Task: estimate the r²SCAN result for polar orthorhombic (Pca21) HfO$_2$ with Mg on 6.25% of the cation sites and compensating vacancies on 3.12% of the O sites (coherently strained (001) film, +2% biaxial, disorder represented by one Hf$_{30}$Mg$_2$O$_{62}$ quasirandom cell, single ferroelectric domain, 1-axis long, 3-axis parallel to the fluorite-referenced polarization) (remark: not checked against measurements).
Answer: C$_{44}$ 76 GPa, C$_{55}$ 61 GPa and C$_{66}$ 90 GPa

Q: What does r²SCAN give for polar orthorhombic (Pca21) ZrO2 ((001) film at +1% biaxial strain, single domain, axis 1 the long one and 3 along the polarization as counted from fluorite) (remark: not checked against measurements)?
A: The C$_{44}$ is 84 GPa, the C$_{55}$ is 75 GPa and the C$_{66}$ is 109 GPa.

Q: What does GGA-PBEsol give for the polar Pca2₁ phase of Hf$_{0.5}$Zr$_{0.5}$O$_2$ with 6.25 cat.% Al and 6.25 cat.% Ta (coherently strained (001) film, -2% biaxial, disorder represented by one Hf$_{14}$Zr$_{14}$Al$_2$Ta$_2$O$_{64}$ quasirandom cell, single ferroelectric domain, 1-axis long, 3-axis parallel to the fluorite-referenced polarization) (remark: not checked against measurements)?
A: The C$_{44}$ is 84 GPa, the C$_{55}$ is 88 GPa and the C$_{66}$ is 106 GPa.

Task: estimate the r²SCAN result for polar orthorhombic (Pca21) HfO2 with Gd on 6.25% of the cation sites and compensating vacancies on 1.56% of the O sites ((111) film at -1% biaxial strain, one quasi-random Hf30Gd2O63 cell, single domain, axis 1 the long one and 3 along the polarization as counted from fluorite) (remark: not checked against measurements).
Answer: C$_{44}$ 92 GPa, C$_{55}$ 85 GPa and C$_{66}$ 124 GPa

Task: estimate the LDA result for polar orthorhombic (Pca21) Hf0.5Zr0.5O2 with Ca on 6.25% of the cation sites and compensating vacancies on 3.12% of the O sites ((111) film at 0% biaxial strain, one quasi-random Hf15Zr15Ca2O62 cell, single domain, axis 1 the long one and 3 along the polarization as counted from fluorite) (remark: not checked against measurements).
Answer: C$_{44}$ 82 GPa, C$_{55}$ 78 GPa and C$_{66}$ 110 GPa

Q: What does r²SCAN give for the polar Pca2₁ phase of Hf$_{0.5}$Zr$_{0.5}$O$_2$ with 12.5 cat.% Y and 12.5 cat.% Nb (zero stress, single Hf$_{12}$Zr$_{12}$Y$_4$Nb$_4$O$_{64}$ SQS, single domain, axis 1 ∥ long axis, axis 3 ∥ P (fluorite reference)) (remark: not checked against measurements)?
A: The C$_{44}$ is 83 GPa, the C$_{55}$ is 74 GPa and the C$_{66}$ is 115 GPa.

Q: What does r²SCAN give for polar orthorhombic (Pca21) Hf0.5Zr0.5O2 with La on 6.25% of the cation sites, compensating vacancies on 1.56% of the O sites and uncompensated vacancies on 3.12% of the O sites (stress-free, one quasi-random Hf15Zr15La2O61 cell, single domain, axis 1 the long one and 3 along the polarization as counted from fluorite) (remark: not checked against measurements)?
A: The C$_{44}$ is 86 GPa, the C$_{55}$ is 76 GPa and the C$_{66}$ is 107 GPa.

Q: What does r²SCAN give for polar orthorhombic (Pca21) Hf$_{0.5}$Zr$_{0.5}$O$_2$ with Ga on 6.25% of the cation sites and compensating vacancies on 1.56% of the O sites (coherently strained (001) film, -2% biaxial, disorder represented by one Hf$_{15}$Zr$_{15}$Ga$_2$O$_{63}$ quasirandom cell, single ferroelectric domain, 1-axis long, 3-axis parallel to the fluorite-referenced polarization) (remark: not checked against measurements)?
A: The C$_{44}$ is 78 GPa, the C$_{55}$ is 78 GPa and the C$_{66}$ is 123 GPa.

Task: estimate the GGA-PBEsol result for polar orthorhombic (Pca21) ZrO2 with K on 6.25% of the cation sites and compensating vacancies on 4.69% of the O sites (stress-free, one quasi-random Zr30K2O61 cell, single domain, axis 1 the long one and 3 along the polarization as counted from fluorite) (remark: not checked against measurements; a more distorted form of the stress-free polar phase is lower).
Answer: C$_{44}$ 71 GPa, C$_{55}$ 71 GPa and C$_{66}$ 93 GPa

Q: What does HSE give for polar orthorhombic (Pca21) HfO$_2$ with Nd on 6.25% of the cation sites and compensating vacancies on 1.56% of the O sites (zero stress, single Hf$_{30}$Nd$_2$O$_{63}$ SQS, single domain, axis 1 ∥ long axis, axis 3 ∥ P (fluorite reference)) (remark: not checked against measurements)?
A: The C$_{44}$ is 92 GPa, the C$_{55}$ is 77 GPa and the C$_{66}$ is 116 GPa.

Task: estimate the r2SCAN+rVV10 result for polar orthorhombic (Pca21) Hf$_{0.5}$Zr$_{0.5}$O$_2$ with Y on 6.25% of the cation sites and compensating vacancies on 1.56% of the O sites (coherently strained (111) film, 0% biaxial, disorder represented by one Hf$_{15}$Zr$_{15}$Y$_2$O$_{63}$ quasirandom cell, single ferroelectric domain, 1-axis long, 3-axis parallel to the fluorite-referenced polarization) (remark: not checked against measurements).
Answer: C$_{44}$ 87 GPa, C$_{55}$ 82 GPa and C$_{66}$ 118 GPa

Q: What does GGA-PBEsol give for polar orthorhombic (Pca21) ZrO$_2$ with Ba on 6.25% of the cation sites and compensating vacancies on 3.12% of the O sites (coherently strained (001) film, 0% biaxial, disorder represented by one Zr$_{30}$Ba$_2$O$_{62}$ quasirandom cell, single ferroelectric domain, 1-axis long, 3-axis parallel to the fluorite-referenced polarization) (remark: not checked against measurements)?
A: The C$_{44}$ is 77 GPa, the C$_{55}$ is 70 GPa and the C$_{66}$ is 92 GPa.